Simulation summary

low-density non-crystalline InGaZnO4 (mass density 4.75 g/cm³), Ga atom (neighbours O at 1.81, 1.84 and 1.85 Å; H at 1.82 Å; nearest metal Zn at 3.17 Å; 1.82 Å from the defect) with the most spin in its sphere at an O vacancy holding two H (charge +1; as H2; the missing O was bonded to 2 In, 1 Ga and 1 Zn; nearest metals Zn at 2.2 Å, Ga at 2.3 Å, In at 2.6 Å, In at 2.6 Å and Ga at 3.2 Å)
functional: HSE06 on r2SCAN geometries
remark: a learned potential made the glass; this form is never the stable one in HSE06
local s spin magnetization inside the PAW sphere: 0.077 electrons
α minus β p-electron population in the atom's PAW sphere: 0.107 electrons
d-orbital spin population in the atom's PAW sphere: 0.012 electrons